First-principles data

With r²SCAN, we obtain for Hf2Zr3Co2 intermetallic (C2/m, monoclinic) a bulk modulus of 110 GPa.
Calculations on SrCa3Cu4 intermetallic (P3m1, trigonal) with r2SCAN+rVV10 yield a bulk modulus of 30 GPa.
Calculations on ScFe2Pd9 intermetallic (P4/mmm, tetragonal) with r²SCAN yield a bulk modulus of 177 GPa.
Calculations on calcium nickel rhodium oxide (Ca2NiRhO6) (C2/m, monoclinic) with r2SCAN+U yield a bulk modulus of 150 GPa.
With r²SCAN, we obtain for indium hafnium oxide (In2HfO5) (Pnma, orthorhombic) a bulk modulus of 161 GPa.
Calculations on Y5Ir2Zn intermetallic (I4/mcm, tetragonal) with r²SCAN yield a bulk modulus of 65 GPa.
With r²SCAN, we obtain for La2CoP (Amm2) a bulk modulus of 56 GPa.
Calculations on Sr3Ga3Ge2 (Cmcm) with r²SCAN yield a bulk modulus of 45 GPa.
Calculations on hafnium tantalum nitride (Hf4TaN4) (I4/m, tetragonal) with r²SCAN yield a bulk modulus of 263 GPa.
Calculations on Sn4Te2SeS (P2/m, monoclinic) with r2SCAN+rVV10 yield a bulk modulus of 52 GPa.
Calculations on strontium chromium sulfide (SrCr6S8) (R-3, rhombohedral) with r²SCAN yield a bulk modulus of 57 GPa.
Calculations on titanium tantalum selenide (Ti2TaSe6) (P-31m, trigonal) with r2SCAN+rVV10 yield a bulk modulus of 40 GPa.
Calculations on Pd2ZnAl6 (C2/m) with r²SCAN yield a bulk modulus of 121 GPa.
With r²SCAN, we obtain for Sc4CoCu2Ga (R-3m) a bulk modulus of 90 GPa.
With r²SCAN, we obtain for lanthanum germanide (La5Ge4) (Pnma, orthorhombic) a bulk modulus of 56 GPa.
With r²SCAN, we obtain for Zr2TiRh2In3 intermetallic (Amm2, orthorhombic) a bulk modulus of 128 GPa.
Calculations on Ni2RhCu (I4/mmm) with r²SCAN yield a bulk modulus of 211 GPa.
Calculations on Ca2TeF2 (I4/mmm) with r²SCAN yield a bulk modulus of 60 GPa.
With r²SCAN, we obtain for yttrium silver zirconium sulfide (YAgZrS4) (Imma, orthorhombic) a bulk modulus of 67 GPa.
Calculations on magnesium thiogallate (R-3m, rhombohedral) with r2SCAN+rVV10 yield a bulk modulus of 43 GPa.
With r2SCAN+U, we obtain for FeMoO4Cl (P4/nmm) a bulk modulus of 36 GPa.
Calculations on yttrium bismuth oxide (YBiO3) (R3c, rhombohedral) with r²SCAN yield a bulk modulus of 48 GPa.
Calculations on Ca5Al4 intermetallic (C2/m, monoclinic) with r²SCAN yield a bulk modulus of 34 GPa.
Calculations on YEuSi4N7 (P63mc, hexagonal) with r²SCAN yield a bulk modulus of 185 GPa.